First-principles data

Task: estimate the r2SCAN meta-GGA result for F at the Σ3 (112)[1-10] symmetric tilt grain boundary of bcc W (substituting for W 0.7 Å from the boundary plane, one solute atom per 0.74 nm²) (remark: this method missed its lab check).
Answer: energy of the segregated solute minus that of the solute on a substitutional site in bulk W -1.15 eV